{"compound": "GaP (gallium phosphide)", "system": "nearest-neighbor O_P–Mg_Ga pair, in its lowest form at each charge", "method": "DFT-HSE06", "remark": "not checked against measurements", "acceptor ionization energy (0/-1) [eV]": 1.65, "pressure derivative of the (0/-1) level position above the valence-band maximum [meV/GPa]": 36, "rate of change with pressure of EC − ET for the (0/-1) level [meV/GPa]": -55}
{"compound": "zinc-blende SiGe", "system": "nearest-neighbor Vac_Si–P_Si pair, an ordered alloy, net spin 1 μB at charge 0 and 2 μB at charge -1", "method": "DFT-HSE06", "remark": "the spin is unsure; the same atoms are lower as another defect", "acceptor ionization energy (0/-1) [eV]": 0.48, "(0/-1) charge transition level below the CBM [eV]": 0.61}
{"compound": "ZnTe (zinc telluride)", "system": "Pdᵢ", "method": "G₀W₀@r2SCAN + r2SCAN+rVV10 relaxation energies", "remark": "a lower state may be missing; spin-orbit coupling matters here, and is left out; less sure for a partly filled d or f shell; not converged with the cell's size; not checked against measurements", "(+1/0) charge transition level above the VBM [eV]": 0.12}
{"compound": "zinc-blende boron arsenide", "system": "Pb_B", "method": "DFT-HSE06", "remark": "a less sure level; may be too deep; spin-orbit coupling matters here, and is left out; this method missed its lab check", "(+1/0) charge transition level above the VBM [eV]": 1.65, "donor ionization energy (+1/0) [eV]": 0.18}